Calculations on a surface Y atom (bonded to 5 O, and to C of the adsorbate; 1.3 Å below the adsorbate-free surface's top heavy atom) beside the adsorbed product of the step OH* + aniline → NHPh* + H2O on hydroxylated bixbyite Y$_{2}$O$_{3}$(111) substrate with 3.1 × 10¹⁴ bridging OH groups/cm² (θ = 0.52 nm⁻²) with r2SCAN ΔSCF on r2SCAN+rVV10 geometries (remark: its lab check passed, but had no case like this; its calibration, in a metal, may not carry over; the product may have lower forms; less sure for a transition metal in a compound) yield a core-level Y 3d5/2 binding energy (from the vacuum level of the adsorbate-free surface, calibrated to one measured line) of 160.09 eV.
With PBEsol ΔSCF on r2SCAN+rVV10 geometries, we obtain for a Y atom (bonded to 6 N and 3 C) of gaseous tris(N,N'-diisopropylformamidinato)yttrium (Y(iPr-fmd)3) (free molecule) (remark: its lab check passed, but lacked some of these elements; its calibration, in a metal, may not carry over; less sure for a transition metal in a compound) a core-level Y 3d5/2 binding energy (from the vacuum level, calibrated to one measured line) of 162.02 eV.